formula & space group & case & functional & remark & Q (V_Ir mechanism, equilibrium, Ir-rich, from the most stable site) [eV] & equilibrium activation energy for diffusion by the Ir vacancy mechanism, relative to its most stable site (Si-rich limit) [eV] \\
\hline
orthorhombic IrSi (iridium monosilicide) & Pnma, #62 & dissolved Ru, chemical potentials bounded by the elemental phases or spontaneous vacancy formation, competing compounds not considered & r2SCAN & this method missed its lab check; this route is in doubt & 4.71 & 3.24 \\